DFT results

crystal, system, method, remark, result
Zn at the coincidence boundary between Ru (0001) and 3C-SiC (111) terminated by Si, "one solute per 0.76 nm² of interface, lattice-matched at 4:3 surface cells with a 30° twist, mismatch strain of 1.4% and 1.4% taken up by SiC", r2SCAN, "this method missed its lab check; an idealized interface, with no sites tried inside the SiC", "Rice-Wang change in work of separation per solute atom, solute on the Ru fracture surface (negative if embrittling) -0.60 eV; change in ideal work of separation per area, solute remaining on the Ru surface -0.13 J m⁻²"
F at the coincidence interface of Mo(110) with Ti-terminated TiN(111), "one solute atom per 0.98 nm², matched at 14:13 surface cells, rotated by 0.8°, TiN strained by 0.2% and -2.7%", RPBE, "the same calculation in r2SCAN missed its lab check; an idealized interface, with no sites tried inside the TiN", "effect of solute on work of separation, per solute atom, Rice-Wang (positive = cohesion-enhancing, negative = embrittling), TiN-side fracture surface carrying the solute -3.78 eV"
Cl on the Si site at the (110) twin boundary in MnP-type NiSi, solute coverage of one atom per 0.68 nm², RPBE, not checked against measurements; the fracture surfaces are metastable, "solute-induced change in the work of separation per solute atom in the Rice-Wang model, lowest-energy site on either fracture surface (negative = embrittling) -3.65 eV"
Si at the Σ5 (310)[001] symmetric tilt grain boundary in fcc Ir, one solute atom per 0.94 nm², r2SCAN, only its sign was checked against measurements, "solute-induced change in the work of separation per solute atom in the Rice-Wang model, lowest-energy site on either fracture surface (negative = embrittling) -1.16 eV; solute-induced change in work of separation, with the solute at its most stable site on either fracture surface -0.20 J m⁻²"